First-principles data

formula; symmetry; system; theory; remark; result
gallium(II) sulfide (GaS); -; isolated sheet; MACE-MPA-0 (machine-learned potential); doubtful: it includes the strain energy of another functional's geometry; formation energy -0.66 eV per atom
Zn3SSeTe; No. 8; -; Stillinger-Weber (force field); -; volume 23.8 Å³ per atom